{"formula": "Sc2CuAu", "sg": "P4/mmm", "xc": "DFT-r2SCAN", "computed electronic band gap [eV]": 0.00}
{"formula": "InP", "case": "+1.5% biaxial strain in (001), no Poisson relaxation", "xc": "GW (G₀W₀@LDA)", "computed electronic band gap [eV]": 1.01, "experimental value": "unstrained InP (zincblende, F-43m): band gap = 1.42 eV (0 K)"}